Computed values

[r²SCAN] BiAuF₆ (Fm3̄m) (remark: doubtful: a missing or small moment may come from starting with too little spin, or none): D(E) averaged from about 0.2 eV below to about 0.2 eV above EF = 0.449 states/eV per atom
[r²SCAN] Ba₂Cd₂Au₄ZnAg (C222) (remark: doubtful): D(E) averaged from about 0.2 eV below to about 0.2 eV above EF = 0.379 states/eV per atom
[rVV10] Ti3S2Se2Te2 (P3m1): D(E) averaged from about 0.2 eV below to about 0.2 eV above EF = 0.427 states/eV per atom, Voigt–Reuss–Hill shear modulus = 20.47 GPa, VRH Young's modulus = 51.60 GPa, C11 = 97.70 GPa, C12 = 27.11 GPa, C13 = 14.68 GPa
[LDA] CoN (F4̄3m), -4.5% [110] uniaxial strain: D(E) averaged from about 0.2 eV below to about 0.2 eV above EF = 0.677 states/eV per atom, avg. Fermi velocity vF = 5.054 10⁵ m/s, E_strain = 10.54 meV atom⁻¹, axial stress under uniaxial loading (tensile positive) = -8.146 GPa
[r2SCAN+D3(BJ)-ATM] Cu₅Ge (R32): D(E) averaged from about 0.2 eV below to about 0.2 eV above EF = 0.271 states/eV per atom
[AM05] IrB (P63/mmc): D(E) averaged from about 0.2 eV below to about 0.2 eV above EF = 0.148 states/eV per atom
[LDA] BaFe₂SbAs (I4mm): D(E) averaged from about 0.2 eV below to about 0.2 eV above EF = 0.774 states/eV per atom
[LDA] Cu₃Ti (Fm3̄m): D(E) averaged from about 0.2 eV below to about 0.2 eV above EF = 0.722 states/eV per atom, avg. Fermi velocity vF = 3.361 10⁵ m/s
[r²SCAN] La2ZnO2 (I4/mmm): D(E) averaged from about 0.2 eV below to about 0.2 eV above EF = 0.506 states/eV per atom, Voigt–Reuss–Hill shear modulus = 21.39 GPa, VRH Young's modulus = 56.95 GPa, C11 = 111.6 GPa, C12 = 42.88 GPa, C13 = 33.32 GPa
[HSE06] Sc₃In (P6₃/mmc), with the lattice vectors of Ti₃In: D(E) averaged from about 0.2 eV below to about 0.2 eV above EF = 1.165 states/eV per atom
[HSE06] VPdS₂ (R3̄m): D(E) averaged from about 0.2 eV below to about 0.2 eV above EF = 0.249 states/eV per atom, avg. Fermi velocity vF = 5.296 10⁵ m/s
[PBEsol] Sc₃Cu₂Zn (P4/mmm), ε = +1% along [110], all other strain components zero: D(E) averaged from about 0.2 eV below to about 0.2 eV above EF = 0.751 states/eV per atom, E_strain = 0.928 meV atom⁻¹, axial stress under uniaxial loading (tensile positive) = 1.553 GPa
[PBEsol] Dy₂AsO₂ (I4/mmm), with the lattice vectors of Sc₂AsO₂: D(E) averaged from about 0.2 eV below to about 0.2 eV above EF = 2.722 states/eV per atom, spin polarization around the Fermi energy = -94.11 %, maximum spin magnetic moment on a single atom = 4.841 Bohr magnetons
[HSE06] Sc₂CuPd (Fm3̄m): D(E) averaged from about 0.2 eV below to about 0.2 eV above EF = 0.558 states/eV per atom, avg. Fermi velocity vF = 6.519 10⁵ m/s
[LDA (VWN)] Co₂HfSi₂ (I4/mmm), [100], [001] shear strain component = +3.6%: D(E) averaged from about 0.2 eV below to about 0.2 eV above EF = 0.524 states/eV per atom
[PBEsol] La2Ru3Pt (R-3m), on the lattice of La2Ru3Co: D(E) averaged from about 0.2 eV below to about 0.2 eV above EF = 0.752 states/eV per atom
[HSE06] Hf2IrPtCu2Al2 (P-4m2): D(E) averaged from about 0.2 eV below to about 0.2 eV above EF = 0.403 states/eV per atom
[PBEsol] Hf₃NbC₂N₂ (P6̄m2), with the lattice vectors of Hf₃ZrC₂N₂: D(E) averaged from about 0.2 eV below to about 0.2 eV above EF = 0.246 states/eV per atom
[SCAN] BaAu₂Sn₂ (I4/mmm), [110], [001] shear strain component = +4.5%: D(E) averaged from about 0.2 eV below to about 0.2 eV above EF = 0.429 states/eV per atom
[r²SCAN] Ti₂NiAl₃ (P3m1), with the lattice vectors of Ti₂AgAl₃: D(E) averaged from about 0.2 eV below to about 0.2 eV above EF = 0.746 states/eV per atom
[PBEsol+SOC] famatinite-type Cu₃AsSe₄, +1.6% [001] uniaxial strain: D(E) averaged from about 0.2 eV below to about 0.2 eV above EF = 0.314 states/eV per atom
[HISS] Ni₂B (I4/mcm), ε = +2.4% along [001], all other strain components zero: D(E) averaged from about 0.2 eV below to about 0.2 eV above EF = 0.329 states/eV per atom, E_strain = 5.866 meV atom⁻¹, axial stress under uniaxial loading (tensile positive) = 9.111 GPa
[PBEsol] PdCuGa4 (P4/mmm) (remark: doubtful: two programs disagree under PBEsol): D(E) averaged from about 0.2 eV below to about 0.2 eV above EF = 0.313 states/eV per atom, isotropically averaged Drude plasma energy = 7.747 eV, Drude plasma frequency for light polarized in the basal plane = 7.912 eV, intraband plasma frequency ωp (E ∥ c) = 7.404 eV, orientationally averaged ρλ figure of merit = 9.013 10⁻¹⁶ Ω m², ρλ perpendicular to the c-axis = 8.688 10⁻¹⁶ Ω m²
[vdW-DF-C09] LaPd4Ag2 (I4/mmm): D(E) averaged from about 0.2 eV below to about 0.2 eV above EF = 0.405 states/eV per atom